Computed values

compound  space group  case  theory  ionization energy [eV]
(01-15) BaCo₂(PO₄)₂ surface  No. 148  O termination above O, from the bulk band edges  r²SCAN+U  6.9